{"formula": "Si2CGe", "sg": "Pmn2_1, #31", "case": "In-on-Si substitution (3-fold site), 6.25% In-doped", "xc": "PBEsol", "density of states within about 0.4 eV of the Fermi level [states/eV per atom]": 0.092}
{"formula": "CoNiB", "sg": "Ima2, #46", "case": "neutral O interstitial, 24-atom supercell", "xc": "r2SCAN", "density of states within about 0.4 eV of the Fermi level [states/eV per atom]": 0.648, "spin polarisation near the Fermi level [%]": -29.02, "net spin moment of the cell [μB]": 7.277, "largest spin moment on one atom [μB]": 1.105}
{"formula": "α-lanthanum dicarbide", "case": "Ce-on-La substitution, 1-in-8 replacement", "xc": "LDA", "remark": "doubtful", "density of states within about 0.4 eV of the Fermi level [states/eV per atom]": 0.567}
{"formula": "TiSnTe4", "sg": "P2/m", "case": "neutral Ti-on-Sn antisite, 24-atom cell", "xc": "PBE+D3(BJ)", "density of states within about 0.4 eV of the Fermi level [states/eV per atom]": 0.563}
{"formula": "Al4Hf2C5", "sg": "C2/m, #12", "case": "Mo-on-Hf substitution, 1-in-6 replacement", "xc": "LAK", "density of states within about 0.4 eV of the Fermi level [states/eV per atom]": 0.176}
{"formula": "silicon carbide", "sg": "Pm, #6", "xc": "PBEsol", "density of states within about 0.4 eV of the Fermi level [states/eV per atom]": 0.111}
{"formula": "Mo2CuAl5", "sg": "P4/mmm, #123", "xc": "PBEsol", "density of states within about 0.4 eV of the Fermi level [states/eV per atom]": 0.181}
{"formula": "TaNb3P4", "sg": "Pm", "case": "neutral Ta vacancy, 32-atom cell", "xc": "PBE", "density of states within about 0.4 eV of the Fermi level [states/eV per atom]": 0.607}